When atomic H on the Cu(111) surface (the most weakly bound atom of an adsorbed layer of 9.9 H atoms/nm² (5 per cell), with the others left on the surface, most stable site) is calculated with rev-vdW-DF2, the lowest of the three H normal-mode frequencies in a rigid host is 767 cm^-1, the middle of the three vibrational frequencies of H (host atoms fixed) is 777 cm^-1 and the H vibrational frequency (highest of three modes, frozen lattice) is 1076 cm^-1.